Calculated properties

N₂ on Ir(111) with 7.8 preadsorbed Cl atoms per nm², 1.03 nm² cell / rev-vdW-DF2 (remark: this method missed its lab check on clean surfaces; the layer rearranges into a higher form than its reference, and a lower one may exist; the search may have missed a lower arrangement of the layer) / adsorption energy ΔE_ads (exothermic negative): -0.26 eV / adsorption energy penalty vs. the clean surface (positive = weaker binding): 0.37 eV
Mo(N(CH3)2)4 adsorbed on Mo(110) precovered with 9.1 CO per nm², 1.75 nm² cell / rev-vdW-DF2 (remark: this method missed its lab check on clean surfaces) / adsorption energy ΔE_ads (exothermic negative): -2.85 eV
hexafluorobutadiene adsorbed on hydroxylated β-Ga2O3(010), with 5.8 terminal OH and 5.8 bridging OH per nm², coverage 0.73 per nm², intact / HSE06-D3//r2SCAN+rVV10 (remark: not checked against measurements) / adsorbate binding energy E_b (more negative = stronger binding): -0.50 eV
Rh(CH₂CHCH₂)(CO)₂ on NH/Rh(111) at a precoverage of 6.0 NH/nm², 1.01 nm² cell / rev-vdW-DF2 (remark: this method missed its lab check on clean surfaces; the layer rearranges into a higher form than its reference, and a lower one may exist) / adsorption energy ΔE_ads (exothermic negative): -2.38 eV / adsorption energy penalty vs. the clean surface (positive = weaker binding): 0.89 eV
HCHO on CH₂CHCH₂/Ru(0001) at a precoverage of 2.9 CH₂CHCH₂/nm², 1.02 nm² cell / optB88-vdW//rev-vdW-DF2 (remark: the same calculation in rev-vdW-DF2 missed its lab check on clean surfaces) / adsorption energy ΔE_ads (exothermic negative): -1.39 eV / adsorption energy penalty vs. the clean surface (positive = weaker binding): -0.03 eV
N₂ adsorbate on the CoAl(110) slab with mixed Al–Co termination and a pre-existing adlayer of 5.5 Al(CH₃) units per nm², 0.91 nm² cell / RPBE//rev-vdW-DF2 (remark: the same calculation in rev-vdW-DF2 missed its lab check on clean surfaces) / adsorption energy ΔE_ads (exothermic negative): -0.35 eV / adsorption energy penalty vs. the clean surface (positive = weaker binding): 0.15 eV
octafluorocyclobutane adsorbed on GaN(0001), with NH2 on three in four of the top Ga atoms and NH3 on the rest, coverage 0.95 per nm², intact / rev-vdW-DF2//r2SCAN+rVV10 (remark: not checked against measurements; the slab has an unscreened polarization field) / adsorbate binding energy E_b (more negative = stronger binding): -0.26 eV
NF₃ adsorbed at the bare (110) facet of InP, coverage 0.68 per nm², intact / r2SCAN+rVV10 (remark: this method missed its lab check; at best metastable, as a reacted form is lower in r2SCAN+rVV10) / adsorbate binding energy E_b (more negative = stronger binding): -0.27 eV
InMe3 adsorbed on Si(111), with one OH on each top Si atom, coverage 0.87 per nm², intact / r2SCAN+rVV10 (remark: not checked against measurements; an idealized termination; at best metastable, as a reacted form is lower in r2SCAN+rVV10) / adsorbate binding energy E_b (more negative = stronger binding): -0.82 eV
acetylacetone (enol) adsorbed on α-quartz SiO2(0001) with 9.7 F per nm², coverage 0.70 per nm², intact / ωB97M-V//r2SCAN+rVV10 (remark: not checked against measurements) / adsorbate binding energy E_b (more negative = stronger binding): -0.44 eV
adsorbed RuCl₄ on the mixed Ru/Si-terminated (110) surface of CsCl-type RuSi with a precoverage of 6.2 Cl atoms per nm², 0.97 nm² cell / optB88-vdW//rev-vdW-DF2 (remark: the same calculation in rev-vdW-DF2 missed its lab check on clean surfaces; the surface itself rearranges; the layer rearranges into a higher form than its reference, and a lower one may exist; an adsorbed state may be short-lived; the search may have missed a lower arrangement of the layer) / adsorption energy ΔE_ads (exothermic negative): -2.24 eV / adsorption energy penalty vs. the clean surface (positive = weaker binding): 2.03 eV
HBr on fluorinated bixbyite In₂O₃(111) (10.1 F/nm²), coverage 0.56 per nm², intact / RPBE-D3//r2SCAN+rVV10 (remark: not checked against measurements; one of several forms of this termination; at best metastable, as a reacted form is lower in r2SCAN+rVV10) / adsorbate binding energy E_b (more negative = stronger binding): -0.37 eV